[DFT-HSE06] ZnSc4N3 [P6_3/mmc]: density of states within about 0.4 eV of the Fermi energy = 0.270 states/eV per atom
[DFT-PBEsol] Rh3FeSc4 [I4/mmm], neutral Sc on the Rh site (Sc_Rh) (site 2 of 2), 32-atom host supercell (remark: doubtful: the average over energy may be far from the value at the Fermi level itself, and can even change the other way): density of states within about 0.4 eV of the Fermi energy = 0.496 states/eV per atom
[BEEF-vdW] Au4Mg4Sr3 [Immm]: density of states within about 0.4 eV of the Fermi energy = 0.491 states/eV per atom
[r2SCAN+SOC] delta-Al3Pd2: density of states within about 0.4 eV of the Fermi energy = 0.225 states/eV per atom
[DFT-HSE06] Ba2GaBi5 [I4mm], Pb substituting for Bi (12-fold site), 1 in 20 (remark: doubtful): density of states within about 0.4 eV of the Fermi energy = 0.411 states/eV per atom
[r2SCAN+rVV10] Co4ScMgB4 [P4/mmm]: density of states within about 0.4 eV of the Fermi energy = 0.389 states/eV per atom
[DFT-HSE06] Zn6Au6Ca [P6/mmm], neutral Zn on the Au site (Zn_Au) (15-fold site), 39-atom host supercell: density of states within about 0.4 eV of the Fermi energy = 0.282 states/eV per atom
[DFT-r2SCAN] fluorite PuO2, neutral missing O atom (V_O), 24-atom host supercell (remark: doubtful: the cells may be in different spin or electronic states, so their differences needn't come from the stated change): density of states within about 0.4 eV of the Fermi energy = 0.534 states/eV per atom
[WC] BiAuOS [Cmme], neutral Bi on the S site (Bi_S), 32-atom host supercell: density of states within about 0.4 eV of the Fermi energy = 0.159 states/eV per atom
[SCAN+rVV10] In3MgSr [I-4m2], substitutional Pb on the In site (Pb_In) (5-fold site), substitution level 1/15: density of states within about 0.4 eV of the Fermi energy = 0.294 states/eV per atom
[DFT-PBEsol] Rh2NiAl3 [P4/mmm]: density of states within about 0.4 eV of the Fermi energy = 0.391 states/eV per atom, G_VRH = 86.15 GPa, Hill-averaged Young's modulus = 225.7 GPa, c11 = 288.2 GPa, c12 = 139.7 GPa, c13 = 170.8 GPa
[r2SCAN+SOC] In2CuNb [P4/mmm], substitutional Mo on the Nb site (Mo_Nb), substitution level 1/8: density of states within about 0.4 eV of the Fermi energy = 0.327 states/eV per atom
[OFR2] Ti2Al4C5 [R-3m], neutral missing C atom (V_C) (next to 3 Al and 3 Ti), 33-atom host supercell: density of states within about 0.4 eV of the Fermi energy = 0.206 states/eV per atom
[HISS] Ti5Se4 [I4/m]: density of states within about 0.4 eV of the Fermi energy = 0.483 states/eV per atom
[r2SCAN+SOC] Ag4Mg2Ba [I4/mmm], substitutional Ca on the Mg site (Ca_Mg), substitution level 1/8: density of states within about 0.4 eV of the Fermi energy = 0.377 states/eV per atom
[HISS] padmaite (BiPdSe), neutral interstitial H atom (H_i), 24-atom host supercell: density of states within about 0.4 eV of the Fermi energy = 0.287 states/eV per atom
[DFT (LDA)] SnFeNb6 [Pm-3]: density of states within about 0.4 eV of the Fermi energy = 1.083 states/eV per atom
[rVV10] CaCu2Sb2O4Se2 [I4/mmm] (remark: doubtful: it relaxed to a cell whose proportions differ from the given one's by over 8%): density of states within about 0.4 eV of the Fermi energy = 0.436 states/eV per atom
[DFT-r2SCAN] ordered ZrPdAgIn0.5Al0.5 [P-4m2], substitutional Sn on the In site (Sn_In), substitution level 1/4: density of states within about 0.4 eV of the Fermi energy = 0.358 states/eV per atom
[DFT-PBEsol] ordered Zr0.25Ti0.75V2 [P3m1], substitutional Hf on the Ti site (Hf_Ti) (next to 1 Ti, 12 V and 3 Zr), substitution level 1/9: density of states within about 0.4 eV of the Fermi energy = 1.642 states/eV per atom
[DFT-PBEsol] Sn7Fe2La3 [P2/m], substitutional Y on the La site (Y_La) (next to 4 Fe and 10 Sn), substitution level 1/6: density of states within about 0.4 eV of the Fermi energy = 0.735 states/eV per atom, degree of spin polarisation around EF = -15.57 %
[r2SCAN-L] MoTi4Zr2N7 [P-1], neutral missing Ti atom (V_Ti) (site 2 of 2), 42-atom host supercell: density of states within about 0.4 eV of the Fermi energy = 0.411 states/eV per atom
[MS-B86bl] YRh4B4 [P42/nmc], N substituting for B, 1 in 16: density of states within about 0.4 eV of the Fermi energy = 0.377 states/eV per atom
[r2SCAN+rVV10] Al4CuCo2Ru [C2/m], substitutional Mn on the Co site (Mn_Co), substitution level 1/8: density of states within about 0.4 eV of the Fermi energy = 0.397 states/eV per atom
[r2SCAN+D3(BJ)] ordered Hf0.5Zr0.5NbS4 [C2/m], substitutional P on the S site (P_S) (site 1 of 4), substitution level 1/16: density of states within about 0.4 eV of the Fermi energy = 0.341 states/eV per atom
[DFT-r2SCAN] Rh4WMg3 [I4/mmm]: density of states within about 0.4 eV of the Fermi energy = 0.365 states/eV per atom
[r2SCAN+rVV10] PdMoTi2 [P4/mmm]: density of states within about 0.4 eV of the Fermi energy = 0.691 states/eV per atom
[DFT-PBEsol] C14 Be2W [P63/mmc]: density of states within about 0.4 eV of the Fermi energy = 0.246 states/eV per atom
[DFT-HSE06] Ni6ZnSn [P-6m2], neutral Zn-on-Ni antisite (site 2 of 2), 24-atom cell: density of states within about 0.4 eV of the Fermi energy = 0.325 states/eV per atom, largest local magnetic moment (spin contribution) = 0.762 μ_B
[DFT-PBEsol] Fe2RbTe3 [Cmcm], neutral missing Fe atom (V_Fe), 24-atom host supercell: density of states within about 0.4 eV of the Fermi energy = 0.583 states/eV per atom, degree of spin polarisation around EF = 7.42 %, total spin magnetic moment of the cell = 3.837 μ_B, largest local magnetic moment (spin contribution) = 2.489 μ_B
[DFT (LDA)] GaSrSi [I4_1md]: density of states within about 0.4 eV of the Fermi energy = 0.444 states/eV per atom
[DFT-PBEsol] L12 Cu3Pd, substitutional Ge on the Pd site (Ge_Pd), substitution level 1/8: density of states within about 0.4 eV of the Fermi energy = 0.322 states/eV per atom